When the reaction RuCp2 → C10H9Ru* + H* (by C-H scission; RuCp2 = bis(cyclopentadienyl)ruthenium) at a full inhibitor layer of aniline (bound by aniline → C6H6N* + ½ H2; 5.4 per nm²), less one molecule per cell, on bare Cu(111) (1.48 nm² cell) is calculated with optB88-vdW//r2SCAN+rVV10 (remark: not checked against measurements; a higher saddle may lie on the way), the TS energy relative to separated reactants is 2.96 eV, the energy barrier with respect to the adsorbed state is 3.71 eV and the inhibitor-induced shift in transition-state energy (inhibited minus uninhibited surface, each at its best site) is 2.56 eV.

When the reaction Ta(NMe2)5 → Ta(NMe2)4* + NMe2* (Ta(NMe2)5 = pentakis(dimethylamido)tantalum) at a full inhibitor layer of bis(dimethylamino)dimethylsilane (bound by SiMe2(NMe2)2 → SiC6H17N2* + ½ H2; 1.9 per nm²) on bare ruthenium(0001) (lateral cell area: 1.57 nm²) is calculated with optB88-vdW//r2SCAN+rVV10 (remark: not checked against measurements; an unconfirmed saddle; the inhibitors move aside, over an unknown barrier), the TS energy relative to separated reactants is 1.72 eV, the energy barrier with respect to the adsorbed state is 2.64 eV and the inhibitor-induced shift in transition-state energy (inhibited minus uninhibited surface, each at its best site) is 3.26 eV.